First-principles data

cobalt phosphide Co$_7$P$_4$ in P$\bar{6}$m2, neutral Co antisite on the P site (9-fold site), 33-atom cell by r2SCAN meta-GGA -> density of states within about 0.4 eV of the Fermi level 0.495 states/eV per atom, spin polarisation near the Fermi level -29.77 %, net spin moment of the cell 14.97 μB, largest spin moment on one atom 2.298 μB
manganese iron germanide MnFe$_2$Ge in Fm$\bar{3}$m, (110)-oriented surface, 4.0 Å film by GGA-PBEsol -> net moment 2.0 μB per atom